{"formula": "cubic diamond (carbon)", "case": "substitutional yttrium, charge 0, spin 1/2, about Cs symmetry, nucleus: C with 4 C at 1.49 to 1.59 Å and 1 Y at 2.43 Å, 1.49 Å from the atom with the most spin, mean of 2 alike", "xc": "DFT-HSE06", "A_iso(¹³C) [MHz]": -13.9, "¹³C anisotropic hyperfine parameter b (A∥ = a + 2b) [MHz]": 1.18, "Voronoi spin population of the atom [electrons]": -0.001, "integrated s spin density inside the atomic PAW sphere [electrons]": -0.002, "PAW-sphere p spin population of the atom [electrons]": -0.007}